Crystal; Symmetry; System; Method; Remark; Result
reaction of HF with SiF-O in water that breaks its Si-O bond at a corner of the prism Si6O9, on the edge between the two triangles, with H at the other corners (cluster model of SiO2); -; 3 added explicit waters, c(etchant) = 1 mol/L, along the associative path; LC-ωPBE-D3(BJ)/SMD//B3LYP-D4; "this method missed its lab check; in ωB97M-V/SMD it lies below a neighboring minimum, so is no barrier from that side"; Gibbs free energy of TS3 (H transfer) relative to the separated reactants at 25 °C 45.8 kJ mol⁻¹
bare Ta(110) slab; -; "O atom (in C5MoO5; bonded to C, and to 3 Ta of the surface; one of 3 alike) of the adsorbed product of the step Mo(CO)6 → Mo(CO)5* + CO*, adsorbate coverage of 0.81 per nm²"; PBEsol ΔSCF on r2SCAN+rVV10 geometries; "its lab check passed, but had no case like this; the product may have lower forms"; binding energy of the O 1s photoemission line (zero at the Fermi level, calibrated using one measured line) 532.30 eV
α-AlF3(01-12), 5c site; -; ligand transfer F* + SiHCl(CH3)2 → H* + SiFCl(CH3)2, which hands H to a top Al atom (originally bonded to 5 F), lateral cell area of 1.92 nm²; HSE06-D3(BJ)//r2SCAN+rVV10; "r2SCAN+rVV10 missed its lab check on barriers; a lower path may exist"; "activation energy from the adsorbed state 2.17 eV; energy of the TS referenced to the separated reactants 1.13 eV; reverse barrier from the adsorbed products 0.10 eV"
HfO2(-111) (monoclinic, fluorinated, F coverage 18.3 nm⁻²); -; "O atom (bonded to H and C; donating an H bond to F) of intact adsorbed EtCOOH, adsorbate coverage of 0.76 per nm²"; PBEsol ΔSCF on r2SCAN+rVV10 geometries; "not checked against measurements; the surface is metastable, as it has a lower form; a bond of the surface opens"; core-level O 1s binding-energy shift (relative to O bonded to H and C in gaseous EtCOOH) 0.31 eV
AlH(CH3)2* → Al(CH3)2* + H* on Br-precovered, Al-terminated Al3Ti(110) (8.6 Br/nm²); -; simulation cell of 1.4 nm² in the surface plane; harmonic transition-state theory on optB88-vdW//rev-vdW-DF2; "the same calculation in rev-vdW-DF2 missed its lab check on clean surfaces' barriers; the surface itself rearranges; the layer rearranges into a lower form than its reference; an adsorbed state may be short-lived; the layer has a lower arrangement that the search missed; counts from the reactant's rearranged layer; may include a further rebuilding of the surface; a lower path, on which other bonds change too, may exist"; "log₁₀ of the forward rate constant kf (s⁻¹) at 200 °C 8.6; log₁₀ of the forward rate constant kf (s⁻¹) at 300 °C 9.3; log₁₀ of the forward rate constant kf (s⁻¹) at 400 °C 9.8"
hexagonal GeO2; -; F-on-O substitution, total magnetic moment 0 μB for q = +1 and 1 μB for q = 0; HSE06; "one charge is never the lowest (negative U); one vibration describes it poorly; from an extrapolated curve; such values missed their lab check"; mean number of phonons emitted (Huang–Rhys factor) on relaxing in charge state 0 from the charge +1 geometry 81
amorphous Al2O3 on amorphous InGaZn4O7; -; "Ga atom (bonded to 3 O at 1.87 to 1.91 Å and 1 N at 1.90 Å; bonded to the added N; 2.6 Å into the amorphous InGaZn4O7 from the interface) at an O vacancy with added N (charge -1; 0.9 Å into the amorphous InGaZn4O7 from the interface) in a stack"; r2SCAN ΔSCF on HSE06 geometries; "atoms' shifts narrowly missed their lab check; one small model of the interface"; ΔEB(Ga 2p) referenced to the average line position inside the a-InGaZn4O7 layer without the defect -0.56 eV
MoCl4* → MoCl3* + Cl* elementary reaction on Si-terminated Mo3Si ((110) facet) with an Cl precoverage of 7.4 per nm²; -; simulation cell of 1.35 nm² in the surface plane; rev-vdW-DF2; "this method missed its lab check on clean surfaces' barriers; the layer rearranges into a higher form than its reference, and a lower one may exist"; "ETS − EIS, with the adsorbed reactant as initial state 0.26 eV; ΔΔE_TS (covered − clean, each vs. gas phase) 2.75 eV"
amorphous In-Ga-Zn-O (In:Ga:Zn = 3:2:1); -; Zn atom (bonded to 4 O at 1.90 to 2.05 Å), sample 7, generated by quenching, no defect introduced; HSE06 on r2SCAN geometries; "such values missed their lab check; a learned potential made the glass"; ⁶⁷Zn NMR quadrupolar coupling parameter C_Q -22.1 MHz
Re; P63/mmc; free-standing 0.97 nm diameter [2-1-10] nanowire, 14 atoms per repeat; RPBE on rescaled r2SCAN geometries; -; DOS at EF 0.898 states/(eV atom)
La on Si's site in a stack of amorphous HfO2 and amorphous SiO2 between TiN(001) electrodes with 1.7 more O per nm²; -; 3.5 Å from the electrode's outer plane at interface 2 (with the amorphous SiO2), in the amorphous SiO2, at a site bonded to 4 O, 8.6×10¹³ per cm²; PBEsol; "one site in one model; the defect moves or rebonds away from this site; includes another atom's leaving its site"; "defect-to-electrode electron transfer (Bader charge analysis) -0.34; Bader charge on La 2.14 e"
ZnO; -; Pd interstitial defect, ground-state configuration along the migration path; r2SCAN; "a rival form or path lies close; not checked against measurements"; "trace of the relaxation volume tensor for q = +1, EF at the VBM 19.2 Å^3; charge-state +1 relaxation volume, Fermi level pinned to the conduction band edge 20.8 Å^3"